[DFT-r2SCAN] CsCl-type RuSi (Pm-3m), Hf substituting for Ru, 1 in 16: length of lattice vector a = 2.941 Å, mean dopant–neighbour distance over the 8 closest atoms = 2.643 Å, change in average atomic volume = 2.551 %
[DFT-HSE06] KH4F5 (I41/a): length of lattice vector a = 6.370 Å [experimental value: a = 6.384, c = 13.227 Å (scheelite type, single crystal, single-crystal X-ray diffraction)]
[DFT-r2SCAN] InGaSeTe, cadmium on the indium site (Cd_In) in a sheet, 1 in 9: length of lattice vector a = 4.009 Å, thickness t measured between outermost atomic centres = 5.364 Å, mean dopant–neighbour distance over the 4 closest atoms = 2.763 Å, ΔA_atom/A_atom = -2.134 %
[DFT-r2SCAN] CaNb2Ru3 (P4/mmm, #123), manganese on the ruthenium site (Mn_Ru) (14-fold site), 1 in 12: length of lattice vector a = 3.179 Å, lattice parameter c = 10.14 Å, mean dopant–neighbour distance over the 14 closest atoms = 2.907 Å, change in average atomic volume = -0.830 %
[DFT-r2SCAN] BaMgZnGa2 (I-4m2, #119): length of lattice vector a = 4.580 Å, lattice parameter c = 11.29 Å
[r2SCAN+rVV10] Ge4SSe3 (Pm, #6), phosphorus on the sulfur site (P_S) (site 1 of 2), 1 in 4: length of lattice vector a = 8.965 Å, cell length b = 3.723 Å, lattice parameter c = 11.78 Å, mean dopant–neighbour distance over the 3 closest atoms = 2.448 Å, change in average atomic volume = -1.274 %
[r2SCAN+D3(BJ)] TaW3S7Te (P3m1, #156): length of lattice vector a = 3.247 Å, lattice parameter c = 25.16 Å
[DFT-HSE06] BaSrSe2O6 (R-3, #148), antimony on the selenium site (Sb_Se), 1 in 8: length of lattice vector a = 5.879 Å, lattice parameter c = 18.23 Å, mean dopant–neighbour distance over the 3 closest atoms = 1.888 Å, change in average atomic volume = 0.275 %
[DFT-HSE06] In2Al2PAs3 (Cmm2, #35): length of lattice vector a = 8.224 Å, cell length b = 8.248 Å, lattice parameter c = 5.840 Å, density ρ = 4.522 g/cm³, mean nearest-neighbour distance = 2.469 Å, As–neighbour distance averaged over the 4 closest atoms = 2.541 Å
[DFT-HSE06] MgCdSSe (P3m1): length of lattice vector a = 4.198 Å, lattice parameter c = 13.58 Å, density ρ = 3.972 g/cm³, mean nearest-neighbour distance = 2.533 Å, minimum interatomic distance = 2.451 Å
[DFT-r2SCAN] Ti3Nb2C4 (C2/m, #12), silicon on the carbon site (Si_C) (next to 1 Nb and 5 Ti), 1 in 12: length of lattice vector a = 10.41 Å, cell length b = 3.153 Å, lattice parameter c = 7.603 Å, mean dopant–neighbour distance over the 6 closest atoms = 2.358 Å, change in average atomic volume = 3.968 %
[DFT-r2SCAN] HfMnPd6 (P4/mmm, #123), platinum on the palladium site (Pt_Pd) (next to 4 Hf and 8 Pd), 1 in 24: length of lattice vector a = 3.953 Å, lattice parameter c = 7.873 Å, mean dopant–neighbour distance over the 12 closest atoms = 2.799 Å, change in average atomic volume = 0.068 %